First-principles data

Within mBEEF, BaSrMgGa2P4 in Cm, monoclinic (remark: doubtful: it includes the strain energy of another functional's geometry) is found to have an energy of formation of -0.81 eV/atom.

Ir2ZnGa in Fm-3m, cubic was studied in HSE06, where its energy of formation equals -0.52 eV/atom.

Ba4ZrAgO8 in Cmmm, orthorhombic was studied in PBEsol, where its energy of formation equals -2.44 eV/atom.

Hf3NiP in Cmcm, orthorhombic was studied in HSE06, where its energy of formation equals -0.73 eV/atom.

Within r2SCAN, HfNbCoSi2 in I-4m2 is found to have an energy of formation of -0.13 eV/atom.

Within rev-vdW-DF2, Fe3Ni in P2/m is found to have an energy of formation of 0.03 eV/atom.

Within PET-OMAD-S (machine-learned potential), lithium orthothiostannate (Li4SnS4) in I-42m, tetragonal is found to have an energy of formation of -0.97 eV/atom.

NbMoPtNi in Pmmm was studied in r2SCAN, where its energy of formation equals -0.31 eV/atom.

LiBeP in P63/mmc, hexagonal was studied in revTPSS, where its energy of formation equals -0.56 eV/atom.

ZrMnNi2 in Pmmm was studied in PBEsol (remark: not the ground state), where its energy of formation equals -0.20 eV/atom.

Within PET-OMat-S (machine-learned potential), HgZnSe2 in Ima2 is found to have an energy of formation of -0.43 eV/atom.

Within PET-OMat-S (machine-learned potential), Ti2Ir2Co2MgGa in P-4m2 is found to have an energy of formation of -0.58 eV/atom.

Au3Al in I4/mcm, tetragonal was studied in MACE-MPA-0 (machine-learned potential), where its energy of formation equals -0.20 eV/atom.

Within PET-OMat-S (machine-learned potential), MnGe2SeTe2 in Immm, orthorhombic (remark: not the ground state) is found to have an energy of formation of -0.11 eV/atom.

copper indium telluride (CuInTe2) in Pmn21, orthorhombic was studied in MS1 (remark: doubtful: it includes the strain energy of another functional's geometry), where its energy of formation equals -0.23 eV/atom. When CuInTe2 (I-42d) is measured, the formation enthalpy is -107.1 kJ/mol.

CsLaAs in Imm2 was studied in PBEsol, where its energy of formation equals -0.38 eV/atom.

Within rev-vdW-DF2, WMo2Se2Te4 in P-6m2, hexagonal is found to have an energy of formation of -0.32 eV/atom.

Within OFR2, Cs2TeAt6 in I4/mmm (remark: doubtful: it includes the strain energy of another functional's geometry) is found to have an energy of formation of -0.96 eV/atom.

Within optB88-vdW, SrCaCo2In8 in Pmm2, orthorhombic (remark: doubtful: it includes the strain energy of another functional's geometry) is found to have an energy of formation of -0.20 eV/atom.

Ni3CuAl2 in P3m1 was studied in r2SCAN, where its energy of formation equals -0.17 eV/atom.

Within BEEF-vdW, carbon dioxide-I is found to have an energy of formation of -1.43 eV/atom.

V2Pd in Cmcm was studied in BEEF-vdW, where its energy of formation equals -0.08 eV/atom.

C5H5NTe3 in P-1, triclinic was studied in rVV10, where its energy of formation equals 0.28 eV/atom.

Within GAM, CoNi6Sb in P4/mmm, tetragonal (remark: doubtful: it includes the strain energy of another functional's geometry) is found to have an energy of formation of -0.13 eV/atom.

InGa3As2Sb2 in Pmm2, orthorhombic was studied in PET-OMat-S (machine-learned potential), where its energy of formation equals -0.19 eV/atom.

Y4SiGeS2 in Cmmm, orthorhombic was studied in PBEsol, where its energy of formation equals -1.55 eV/atom.

YAg2Ga2 in I4/mmm, tetragonal was studied in HSE06, where its energy of formation equals -0.29 eV/atom.

Within SevenNet-l3i5 (machine-learned potential), silver aluminium telluride (AgAlTe2) in Amm2, orthorhombic is found to have an energy of formation of -0.30 eV/atom.

Within PBEsol+D3(BJ), Cd2SiGeP3As in P1, triclinic (remark: doubtful: it includes the strain energy of another functional's geometry) is found to have an energy of formation of -0.06 eV/atom.

Mo3NbCN2 in Imm2, orthorhombic was studied in PET-OMat-S (machine-learned potential), where its energy of formation equals -0.37 eV/atom.

Within RPA@r2SCAN, BeCdSiO4 in I-4 is found to have an energy of formation of -2.58 eV/atom.

Within MACE-MPA-0 (machine-learned potential), ZnGa2SnO6 in R3 is found to have an energy of formation of -1.81 eV/atom.